Compound  System  Theory  Result
native oxide of Co metal (wurtzite CoO(0001) model, 5.7 bridging OH groups per nm²)  reaction HfCl4 → HfCl3* + Cl*, 1.40 nm² surface unit cell  r²SCAN+rVV10  Bader partial charge on the reacting Co atom in the transition-state structure 1.23 e; Bader partial charge on the reacting O atom in the transition-state structure -1.28 e; Bader partial charge on the reacting Hf atom in the transition-state structure 2.56 e; Bader partial charge on the reacting Cl atom in the transition-state structure -0.70 e
clean Co(0001)  reaction HfI4 → HfI3* + I*, 0.84 nm² surface unit cell  r²SCAN+rVV10  Bader partial charge on the reacting Co atom in the transition-state structure 0.02 e; Bader partial charge on the reacting Hf atom in the transition-state structure 1.67 e; Bader partial charge on the reacting I atom in the transition-state structure -0.37 e